Calculated properties

Compound & Symmetry & Method & Cell volume per atom [Å³/atom] \\
\hline
AgMoO2(AsO4) & #2 & r²SCAN & 13 \\
Na2TlInTe4 & #121 & r2SCAN+rVV10 & 31 \\